DFT results

Task: estimate the r2SCAN result for a neutral Sb_V center in O5 Sb1 V1 (space group C2/c) (pure-element reservoirs, 28-atom supercell).
Answer: defect formation energy 4.9 eV

Task: estimate the r2SCAN result for a neutral V_Si center (5-fold site) in Os1 Si3 Th1 (space group I4mm) (pure-element reservoirs, 25-atom supercell).
Answer: defect formation energy 1.9 eV

Task: estimate the PBEsol result for a neutral V_O center (next to 6 Zn) in Mg1 O3 Zn2 (space group P-3m1) (pure-element reservoirs, 24-atom supercell).
Answer: defect formation energy 4.3 eV

Q: What does PET-OMat-S (machine-learned potential) give for a neutral V_Ni center (next to 2 Ge and 10 Ni) in Ge1 Ni8 (space group I4/mmm) (Ge-rich environment, 27 atoms per supercell)?
A: The defect formation energy is 1.0 eV.

Q: What does MS1 give for a neutral Li_i center in ordered InP0.625Sb0.375 (space group Cm) (pure-element reservoirs, 32-atom supercell) (remark: doubtful: it includes the strain energy of another functional's geometry)?
A: The defect formation energy is -0.1 eV.

Task: estimate the PBEsol result for a neutral Ru_Ta center in Ru1 Ta2 W2 (space group I4/mmm) (pure-element reservoirs, 25-atom supercell).
Answer: defect formation energy 1.2 eV

Q: What does MACE-MPA-0 (machine-learned potential) give for a neutral Co_i center in Al2 Co1 (space group P4/mmm) (Al-rich environment, 24 atoms per supercell)?
A: The defect formation energy is 0.5 eV.

Q: What does PBEsol give for a neutral C_i center in B2 Ti3 (space group P4/mbm) (B-rich environment, 30 atoms per supercell)?
A: The defect formation energy is -0.2 eV.